Calculated properties

Q: What does HSE06@PBE give for a sheet of As4S3Se3?
A: The calculated minimum vertical band gap is 1.514 eV.

Task: estimate the DFT (PBEsol) result for Cu2SnO3 [Cc].
Answer: calculated minimum vertical band gap 0.340 eV

Q: What does HSE06@PBE give for HfSnO4 [Cmmm] (sheared by +3% between the [010] and [001] axes)?
A: The calculated minimum vertical band gap is 4.174 eV.

Task: estimate the DFT (PBE) result for SrMgO2 [R-3m] (at 4 GPa).
Answer: calculated minimum vertical band gap 3.704 eV